Crystal; System; Method; ΔE (vs. Cmc21 phase) [meV atom⁻¹]
tetragonal tin(II) oxide; starting from the P4/nmm structure; rev-vdW-DF2; -118.7